{"formula": "MgPd5Zn4", "sg": "No. 123", "xc": "DFT (r2SCAN)", "Vzz at the Mg nucleus [×10²¹ V/m²]": -0.66, "EFG asymmetry parameter η at the Mg site": 0.00, "magnitude of the Mg quadrupole coupling constant [MHz]": 3.16, "highest ν_NQR(Mg) [MHz]": 0.948}
{"formula": "C14H12F2MgO6", "sg": "P21/c", "xc": "r²SCAN+rVV10", "Vzz at the Mg nucleus [×10²¹ V/m²]": 0.69, "EFG asymmetry parameter η at the Mg site": 0.72, "magnitude of the Mg quadrupole coupling constant [MHz]": 3.34, "highest ν_NQR(Mg) [MHz]": 0.925, "Vzz at the F nucleus [×10²¹ V/m²]": 27.0, "EFG asymmetry parameter η at the F site": 0.20}